DFT results

Task: estimate the LC-ωPBE-D3(BJ)/SMD//B3LYP-D4 result for the aqueous oxidation of the Si-H bond of SiH-H on an edge of a ten-atom cage cut from silicon and capped with H, as on a (100) face (a cluster model of silicon) by H2O2 with F⁻ (3 extra waters included explicitly, relative to the preassociated etchant at 1 M, multistep oxidation path) (remark: this method missed its lab check; the change with temperature is unreliable).
Answer: log10 of the Eyring rate per bond in s⁻¹ (80 °C, 1 mol/L of preassociated etchant) -10.8